Calculated properties

crystal & space group & functional & cell volume per atom [A^3/atom] \\
\hline
Hf$_{5}$FeCo$_{4}$ & P4/mmm & r2SCAN meta-GGA & 15.8 \\